r2SCAN gives V_N near the HfO₂/GaN(0001) interface (0.9 Å into the GaN from interface 2, the N face, (000-1), of GaN against HfO2, total charge +2, reaction: H in the N vacancy → the vacancy + H on a nearby anion) (remark: one path at one site in one model; the products have a lower arrangement; not checked against measurements) a reverse barrier of 1.07 eV and a reaction energy (final less initial state) of 0.92 eV.

ωB97M-V/C-PCM//B3LYP-D4 with no outer waters predicts that the aqueous equilibrium [Cu(C6H5N3)(H2O)2]⁺ + C6H5N3 ⇌ [Cu(C6H5N3)2(H2O)]⁺ + H2O (ligand, in any protonation state: benzotriazole) (remark: the same calculation in ωB97M-V/SMD missed its lab check) has a log10 of the binding constant at 25 °C of 2.2.

r2SCAN+rVV10 predicts that rutile SnO₂ with 2.3 substitutions per nm² (2 Br for one O) on its originally clean (110) facet (1.29 nm² surface cell) (remark: sensitive to the slab's thickness) has a shift of the vacuum level from the unmodified surface (against the potential deep in the slab) of 0.10 eV.

r2SCAN with semicore states predicts that an O atom (bonded to 1 In and 2 Ga at 1.81 to 2.20 Å) in amorphous In-Ga-Zn-O (In:Ga:Zn = 1:4:1) (no defects, quench #4) (remark: such values missed their lab check; a learned potential made the glass; the sign means little, as η is near 1) has a quadrupole coupling C_Q of ¹⁷O of -4.81 MHz.

optB88-vdW//rev-vdW-DF2 gives the SiH₃OC(CH₃)(CHC(CH₃)(O))* → acac* + SiH₃* step on NiSi(010) (Ni/Si termination, axes b < a < c) (acac: acetylacetonate) (remark: not checked against measurements; a lower, chelated state may have been missed; a pose with a barely broken bond is lower) a reaction energy (each species adsorbed separately) of -0.49 eV.

ωB97M-V/SMD//B3LYP-D4 predicts that the aqueous cleavage of the Si-O bond of SiF3-OSiH3 (a cluster model of SiO2) by F⁻ (1 further explicit water, etchant at 1 mol/L, an alternative to the lowest path found, associative path) (remark: this method missed its lab check; rough, as a constrained structure stands in for a saddle; with so few waters the barrier may be far off) has a Gibbs energy barrier at 25 °C (largest rise from the reactants or any minimum reached first) of 78.1 kJ/mol.

RPBE at r2SCAN's lattice gives C on Al's site next to a vacancy of Al in alpha-Al2O3 in R-3c (charge +2, C1 but nearly C3 symmetry, local vibrational mode: the 3rd highest of 3, mostly of atoms other than the defect's C) (remark: its lab check passed, but had no case like this; the ground state's spin is unsure) a harmonic wavenumber of 1078 cm-1.

rev-vdW-DF2 predicts that solid Pb(C6H12NS2)2 (C6H12NS2 has SMILES CCN(C(=S)[S-])C(C)C) (molecular crystal, space group C2/c, 2 formula units per primitive cell) (remark: this method missed its lab check on differences between like compounds; melting and decomposition are ignored; this method overstates metal-organics' vapor pressures, on average over tenfold; a very soft mode may overstate the entropy and pressure; this functional's sublimation energies depend on the pseudopotentials) has a log10 of the vapor pressure in Pa (25 °C) of -11.5, a log10 of the vapor pressure in Pa (225 °C) of 0.5, a log10 of the vapor pressure in Pa (275 °C) of 2.1, a log10 of the vapor pressure in Pa (325 °C) of 3.4 and a sublimation temperature at a vapor pressure of 1 Torr of 550 K.